Calculated properties

formula  space group  theory  result
orthorhombic silver metagermanate  Cmc2_1  r2SCAN  cell volume per atom 14.6 Å³ per atom
monoclinic YSb3S6  P2_1/m  r2SCAN+rVV10  shear elastic modulus 20 GPa; Young's modulus (Y) 51 GPa
hexagonal Zr5Sn3N (21-32)  P6_3/mcm  r2SCAN  E_surf 1.63 J/m²
Ba2Ag2HfSe5  C2/m  r2SCAN+rVV10, harmonic  r2SCAN minimum phonon frequency ω_min over cell-doubling modes (< 0 if imaginary) 23 cm^-1; ω_max(Γ) (r2SCAN, no LO-TO splitting) 203 cm^-1; lowest zone-centre optical mode frequency calculated with r2SCAN (negative if imaginary) 22 cm^-1; average phonon frequency ⟨ω⟩ calculated with r2SCAN 109 cm^-1; r2SCAN-calculated energy of zero-point motion 20.4 meV/atom; ω_upper/ω_lower of the lowest phonon gap (r2SCAN+vdW, 1 for no gap) 1